{"formula": "fluorinated monoclinic HfO2(-111) surface (18.3 F/nm²)", "case": "surface Hf atom (bonded to 3 O and 4 F, and to O of the adsorbate; 2.2 Å below the adsorbate-free surface's top heavy atom) beside intact adsorbed Mo(CO)6, coverage 0.76 per nm²", "xc": "HSE06 ΔSCF on r2SCAN+rVV10 geometries", "remark": "its lab check passed, but had no case like this; the surface is metastable, as it has a lower form; a bond of the surface opens; less sure, as electrons probably drifted into a level that the hole pulls down; less sure for a transition metal in a compound", "Hf 4f7/2 relative binding energy (substrate line set to zero) [eV]": 1.01}